First-principles data

compound; symmetry; case; method; remark; result
Cs3NaTe4; Immm, No. 71; -; HSE06; -; calculated E_gap 1.0 eV
SrMg2P2; P-3m1, No. 164; (11-20) surface, 10.7 Å film; SevenNet-l3i5 (machine-learned potential); -; surface energy per unit area 0.8 J m⁻²
Ti3MoAl2; Cmmm, No. 65; -; PBEsol+DMFT; -; "largest local d moment surviving at long times in the paramagnet 0.105 Bohr magnetons; largest instantaneous d-shell moment m_inst 1.691 Bohr magnetons; QP mass enhancement 1.166"
VPtGa; I4mm; -; BEEF-vdW; -; mean density of states in a window of roughly ±0.4 eV centred on EF 0.796 states/eV per atom
IrPd3; I4/mmm, No. 139; V_Pd^× center (site 1 of 2), 32-atom cell; HSE06; -; mean density of states in a window of roughly ±0.4 eV centred on EF 0.946 states/eV per atom
Sc3NO3; P2_1/m, No. 11; -; HLE16; -; effective mass of electrons 0.59 m0
BaRhTeO6; P312, No. 149; (11-20) surface, 10.5 Å film; r²SCAN; -; conduction band minimum below the vacuum level 4.8 eV
Ge2Si5C; Cm, No. 8; (010) surface, 7.3 Å film; r²SCAN+D3(BJ)+SOC; -; ionisation energy 4.9 eV
RuRhCoAl; P3m1; (11-20) surface, 6.8 Å film; HSE06; doubtful: it includes the strain energy of another functional's geometry; surface energy per unit area 2.1 J m⁻²
YGe; I4_1/amd, No. 141; -; r²SCAN; -; "a 4.119 angstrom; unit cell dimension c 21.53 angstrom; crystal density 5.873 g/cm³; nearest-neighbor distance averaged over all atoms 2.866 angstrom; separation of the closest pair of atoms 2.766 angstrom"
BaAg5Zn2; Immm, No. 71; (010) surface, 3.8 Å film; HSE06; doubtful; mean density of states in a window of roughly ±0.2 eV centred on EF 0.559 states/eV per atom
Hf5TaFe4; P4/mmm, No. 123; (110) surface, 8.8 Å film; HSE06; -; mean density of states in a window of roughly ±0.2 eV centred on EF 0.570 states/eV per atom
Zr3Ti3Ge2Si; P-62m; -; r²SCAN; -; cell volume per atom 18 Å³ per atom
HfTiAu8Zn6; Cmmm; -; PBEsol; -; cell volume per atom 16 Å³ per atom
WIr3; Pmmn, No. 59; -; OFR2; doubtful: it includes the strain energy of another functional's geometry; formation energy -0.3 eV per atom
Pt3PdCoNiSi6; Pm, No. 6; -; PBEsol; -; "mean density of states in a window of roughly ±0.4 eV centred on EF 0.166 states/eV per atom; G_Hill 74.26 GPa; isotropic Young's modulus in the Voigt–Reuss–Hill (VRH) scheme 198.0 GPa; maximum zone-centre vibrational frequency of the computational cell 410.3 cm-1; νH 0.333; longitudinal acoustic velocity (polycrystalline average) 5.385 km/s"
VSi2; I4/mmm, No. 139; neutral vanadium-on-Si antisite, 27-atom cell; HSEsol; -; mean density of states in a window of roughly ±0.4 eV centred on EF 0.346 states/eV per atom
Ti8TaWCo6; I4/mmm; -; PBEsol; -; cell volume per atom 14 Å³ per atom
Sc2MnNi2; C2/m, No. 12; V_Mn^× center, 30-atom cell; BEEF-vdW; -; "mean density of states in a window of roughly ±0.4 eV centred on EF 0.952 states/eV per atom; spin polarisation near the Fermi level -4.65 %; total spin magnetic moment of the cell 3.171 Bohr magnetons; largest on-site spin moment 3.347 Bohr magnetons"
BaNb4O6; P4/mmm, No. 123; Sn_Nb center (5-fold site), 1 in 16; PET-OMAD-S (machine-learned potential); -; ΔE_sub 3.4 eV
Zn3STe2; C222, No. 21; Al_Zn center (next to 4 Te), 1 in 12; PBEsol; doubtful; "total spin magnetic moment of the cell 0.098 Bohr magnetons; largest on-site spin moment 0.016 Bohr magnetons"
Pd6AlSn2; P-62m, No. 189; -; rev-vdW-DF2; -; mean density of states in a window of roughly ±0.4 eV centred on EF 0.338 states/eV per atom
PdPtGe; P4/nmm; (100) surface, 3.8 Å film; r²SCAN; -; "nearest-neighbor distance averaged over all atoms 2.470 angstrom; separation of the film's two opposite outermost atomic planes 1.970 angstrom; separation of the closest pair of atoms 2.461 angstrom"
MgScGa; P31m, No. 157; V_Mg^× center, 27-atom cell, from the pure elements; HSE06; doubtful: it includes the strain energy of another functional's geometry; formation energy E_f 1.6 eV